{"compound": "MgHgO2", "space_group": "R-3m", "method": "LDA", "CBM effective mass [m0]": 0.37}
{"compound": "InGa₄N₅", "space_group": "Imm2, orthorhombic", "method": "r²SCAN", "CBM effective mass [m0]": 0.14}
{"compound": "Ba₃HfSnPbO₉", "space_group": "P3m1, trigonal", "method": "LDA", "CBM effective mass [m0]": 0.25}
{"compound": "BaPbHf2O6", "space_group": "Imm2", "method": "r²SCAN", "CBM effective mass [m0]": 0.43}
{"compound": "Sr2YInAg2Se6", "space_group": "Cm", "method": "r²SCAN", "remark": "doubtful: this method may have relaxed the cell to another structure than the given one", "CBM effective mass [m0]": 0.20}
{"compound": "K₄Sr₄AsPBi₂", "space_group": "I4mm, tetragonal", "method": "HSEsol", "CBM effective mass [m0]": 0.20}
{"compound": "BeInAlS₄", "space_group": "I4̄, tetragonal", "method": "r²SCAN+rVV10", "CBM effective mass [m0]": 0.29}
{"compound": "Mg₄SSeTe₂", "space_group": "P3m1, trigonal", "method": "OFR2", "CBM effective mass [m0]": 0.24}